DFT results

| Formula | System | Functional | Remark | Core-level Cl 2p3/2 binding-energy shift (relative to Cl bonded to Ti in gaseous TiCl4, after adding the adsorbate-free surface's work function) [eV] | Initial-state part of the Cl 2p3/2 shift (relative to Cl bonded to Ti in gaseous TiCl4, after adding the adsorbate-free surface's work function) [eV] | Final-state (screening) part of the Cl 2p3/2 shift (relative to Cl bonded to Ti in gaseous TiCl4, after adding the adsorbate-free surface's work function) [eV] |
|---|---|---|---|---|---|---|
| clean (0001) surface of ruthenium | Cl atom (bonded to 3 Ru of the surface; one of 3 alike) of the adsorbed product of the step TiCl2* → TiCl* + Cl* (earlier: TiCl4 dissociates at its bond to Cl, then the fragment gives Cl to the face), areal coverage of 0.99 per square nanometer | r2SCAN ΔSCF on r2SCAN+rVV10 geometries | not checked against measurements; the product may have lower forms | -2.12 | 0.70 | -2.82 |